crystal & space group & system & method & remark & result \\
\hline
MgHg7O8 & P3m1, No. 156 & (21-30) surface plane & r2SCAN meta-GGA & perhaps lowered by a distortion & surface energy 0.42 J/m² \\
L21 TbCu2In & - & - & DFT (PBEsol) & 4f moments left out & net moment 0.00 μB per atom \\
CsErTe2 & P6_3/mmc, No. 194 & - & HSE06 hybrid DFT & 4f levels left out & calculated band gap 1.96 eV \\
AgGe2Te3 & P-1 & temperature: 300 & Boltzmann equation in r2SCAN+rVV10 & - & mean width of the phonons, as a share of their frequency, in r2SCAN with dispersion forces at 300 K 19.8 % \\
CaNdMgTaO6 & Pc, No. 7 & temperature: 300 & r2SCAN meta-GGA & - & lattice thermal conductivity in its best direction at 300 K by the Boltzmann equation in r2SCAN 4.11 W/(m K); mean lattice thermal conductivity with one isotope of each element at 300 K by the Boltzmann equation in r2SCAN 3.75 W/(m K); share of the heat-carrying phonons' scattering that is by four-phonon collisions at 300 K by the Boltzmann equation in r2SCAN 5.4 %; free path beyond which half of the heat is carried at 300 K by the Boltzmann equation in r2SCAN 53.7 nm; lattice thermal conductivity along a at 300 K by the Boltzmann equation in r2SCAN 3.95 W/(m K); lattice thermal conductivity along b at 300 K by the Boltzmann equation in r2SCAN 3.27 W/(m K) \\
ZnSO3 & Pnma, No. 62 & - & r2SCAN meta-GGA & - & bulk modulus 96 GPa \\
VMo2O6 & P42/mnm & gap: HSE06, wavelength: 193, period: 100, width: 30, height: 150 & Meep, on r2SCAN & - & wire-grid extinction ratio at 193 nm 19.0 dB; wire-grid transmittance at 193 nm 31 % \\
CdI2-type GeI2 & - & - & r2SCAN, intrinsic part, bands filled at 300 K & - & spin Hall conductivity in r2SCAN with the spin along its own flow 1 ħ/e S/cm; spin Hall conductivity in r2SCAN -6 ħ/e S/cm \\